Simulation summary

crystal  symmetry  case  functional  result
CdCN$_{2}$  R$\bar{3}$m  (10$\bar{1}$0) surface plane, 6.1 Å film  HISS  theoretical E$_{g}$ 2.07 eV
CrCuSr$_{2}$O$_{3}$S  P4/nmm  (100) surface plane, 9.7 Å film  PBEsol  electron affinity χ 2.46 eV